DFT results

formula; system; method; remark; result
clean Ru(0001); triisobutylaluminium adsorbed, 1.57 nm² slab cell, gas phase at 10 Pa; transition-state theory on optB88-vdW//r2SCAN+rVV10; not checked against measurements; log10(equilibrium coverage) of the molecularly adsorbed species at 250 °C, as a fraction of sites and with reactions neglected 0.0
AlN in the flat-layer P6_3/mmc-type hexagonal structure (planarity imposed), with Sr on 4.17% and Sn on 4.17% of cation sites; fully relaxed Al44Sr2Sn2N48 supercell, one special quasi-random structure; r2SCAN+rVV10; not checked against measurements; "a 3.341 angstrom; lattice constant c 4.253 angstrom"
clean Si(001)-2×1; "band of the rock of CH3 bonded to Si (mixed with the wag of SiH2 bonded to C and Si; 2 modes per cell) at the reacting site after the step SiH3CH3(g) → SiH2CH3* + H* (at the two atoms of one dimer (bare Si and bare Si)), 2.4 nm² cell"; rev-vdW-DF2; "not checked against measurements; the product may have lower forms"; infrared intensity per cell for polarization perpendicular to the surface 100 km/mol
removal of one bromine atom from an isolated AsOBr3 molecule to leave AsOBr2; -; r2SCAN-D4//ωB97X-D3(BJ); not checked against measurements; bond cleavage energy at 0 K 2.15 eV